Formula, System, Functional, Remark, "Core-level Zn 2p3/2 binding energy (from the vacuum level of the adsorbate-free surface, calibrated to one measured line) [eV]"
bare a-InGaZnO4, "surface Zn atom (bonded to 3 O, and to N of the adsorbate; 1.6 Å below the adsorbate-free surface's top heavy atom) beside reacted Ti(NMe2)4 (split into C6H18N3Ti (on O and Zn) and C2H6N (on Ga)), surface coverage 0.86 nm⁻²", HSE06 ΔSCF on r2SCAN+rVV10 geometries, "its lab check passed, but had no case like this; one small patch, and a learned potential made the glass; its calibration, in a metal, may not carry over; other products may be lower", 1027.23